Calculated properties

compound, space group, theory, energy of formation [eV per atom], measured
C16H11F3N2O3, P-1, r²SCAN+rVV10, -0.29, -
Cs2LiAsI6, Fm-3m, r²SCAN+rVV10, -1.07, -
CdCo2Br6, "C2/m, no. 12", r²SCAN+U+rVV10, -0.73, -
AuSn2Te, R-3m, r²SCAN+rVV10, -0.16, -
Ag2InS3, "Fdd2, no. 43", r2SCAN, -0.34, -
Ca2Ir2Zn3Ga, "Cm, no. 8", r2SCAN, -0.47, -
chromium(III) sulfide, "P-1, no. 2", r2SCAN, -1.03, "Cr2S3 (phase not stated): formation enthalpy -432.3 kJ/mol, or -0.8961 eV/atom (298.15 K)"
YCrIn5, "P4/mmm, no. 123", r2SCAN, -0.29, -